Simulation summary

Calculations on a H interstitial defect (Hᵢ) in C (Fd3̄m) (q = -1) with DFT (PBEsol) (remark: from a small supercell, whose images affect the defect strongly) yield a hydrogen–carbon distance for the 2 closest carbon neighbors of 1.16 Å, a longitudinal force constant ΦL(H–C) for the 2 C atoms nearest to H of 4.6 eV/Å², a H–C distance (3rd to 8th nearest C atoms) of 1.99 Å and a spring constant for stretching between hydrogen and the 3rd to 8th closest carbon atoms of 4.3 eV/Å².
Calculations on interstitial H in 4H-SiC (P63mc) (4H polytype, charge +1) with HSE06 hybrid DFT yield a minimum hydrogen–carbon separation r_min of 1.12 Å, a minimum hydrogen–silicon separation r_min of 1.77 Å, a separation of hydrogen from its 2nd nearest neighbouring carbon atom of 2.05 Å, a d(H–Si) for the 2nd–3rd nearest Si atoms of 2.07 Å and a H–C distance (3rd to 4th nearest C atoms) of 2.36 Å.